Computed values

Compound  Case  Functional  Remark  n-type Schottky barrier with polarisation pointing away from the interface [eV]  Electron barrier height for polarization directed toward the interface [eV]  Φp (P pointing away from the interface) [eV]  Hole Schottky barrier height with polarization pointing toward the interface [eV]
shorted Hf0.5Zr0.5O2-based FeCAP (Pca21 phase, (111) orientation) with Pt(111) electrodes  6 cation planes thick, ordered alloy, fcc Pt strained to fit the film, abrupt single-domain model, polarization counted from cubic fluorite, with 1/2 H added for each outermost cation at its top interface, polarized toward the top interface  LDA on r2SCAN+rVV10 geometries  the same calculation in HSE06 missed its lab check; an electrode reconstructed  2.04  1.83  1.93  2.14
shorted metal/ferroelectric/metal capacitor with a tetragonal BaTiO3 (001) film (space group P4mm) between a SrO-ended SrRuO3(001) bottom contact and a Pt(001) top contact  N = 17 cation planes, TiO2 termination, cubic-perovskite SrRuO3 and fcc Pt strained into registry with the film, abrupt monodomain model, P down obtained spontaneously from P up  PBEsol with a finer k-mesh on r2SCAN+rVV10 geometries  the same calculation in HSE06 missed its lab check; sensitive to spin; a band edge is near the Fermi level in r2SCAN+rVV10, so carriers may spill into the film  0.27  0.04  1.56  1.78
(001)-oriented polar orthorhombic Hf0.5Zr0.5O2 (space group Pca2_1) between short-circuited (110)-oriented molybdenum electrodes  8 cation planes thick, ordered alloy, bcc Mo strained to fit the film, abrupt single-domain model, polarization counted from cubic fluorite, with Hf in place of all the outermost cations at its top interface, polarized toward the top interface  LDA on r2SCAN+rVV10 geometries  the same calculation in HSE06 missed its lab check  1.27  1.24  2.71  2.74
a shorted capacitor of wurtzite Al0.67Sc0.33N (0001) between Ti-ended TiN(111) electrodes  8 cation planes thick, ordered alloy with zigzag chains of the rarer cation, rock-salt TiN strained to fit the film, abrupt single-domain model, with W in place of the metal of the electrode's first plane at its top interface, polarized toward the top interface  LDA on r2SCAN+rVV10 geometries  the same calculation in HSE06 missed its lab check; the electrode is strained by up to 5.6%; an electrode reconstructed  0.49  1.14  2.33  1.68